Simulation summary

PBEsol on HSE06 geometries gives a regular Si-Si bond with added F (charge -1; 1.0 Å into the Si from the interface; nearest its centre are F at 0.4 Å, Si at 2.1 Å and O at 2.5 Å) in a stack of Si4O5N2-covered Si(001) (remark: atoms' shifts narrowly missed their lab check; one small model of the interface; atoms move off their sites; a bond of the stack has broken) a defect-induced Si 2p BE shift in the initial-state approximation (one atom, 3.1 Å from the defect center) of -0.76 eV, a change in Si 2p binding energy on introducing the defect (initial-state model, single atom, lower in value of 2 kinds of site 3.2 Å from the defect centre) of -0.80 eV, a defect-induced chemical shift of the silicon 2p binding energy (initial state, one atom, higher-valued of 2 environments at 3.2 Å from the defect centre) of -0.25 eV, a defect-induced Si 2p BE shift in the initial-state approximation (one atom, 3.3 Å from the defect center) of -0.33 eV, a defect-induced O 1s BE shift in the initial-state approximation (one atom, 3.3 Å from the defect center) of -0.44 eV and a defect-induced Si 2p BE shift in the initial-state approximation (one atom, 3.8 Å from the defect center) of -0.45 eV.